Simulation summary

formula; symmetry; method; maximum harvesting FOM (e_31,f)²/(ε_0ε_r) [GPa]
Nd4O4Se3; Amm2; DFT (r2SCAN); 17.8
BiTeO3F; Pca21, No. 29; DFT (r2SCAN); 5.9
Na2S4O6·2H2O; C2; DFT (r2SCAN); 0.94
GaAgSe2; P-4m2, No. 115; r²SCAN+rVV10 and r²SCAN; 0.28